| formula | functional | Te-Si bond length to the leaving ligand in the reactant [angstrom] | sum of Wiberg-Mayer bond orders to the leaving ligand | relaxed force constant (1/compliance constant) of the scissile bond [N/m] | Σq_Bader over the atoms of the leaving ligand, reactant state [e] | vertical electronic dissociation energy (unrelaxed fragments) [kJ mol⁻¹] |
|---|---|---|---|---|---|---|
| gas-phase reaction TeMe(SiH3) → TeMe + SiH3 | PBE0-D3(BJ) | 2.484 | 1.05 | 171 | 0.42 | 288 |
| gas-phase reaction Te(SiH3)Cl → TeCl + SiH3 | PBE0-D3(BJ) | 2.498 | 1.02 | 161 | 0.49 | 277 |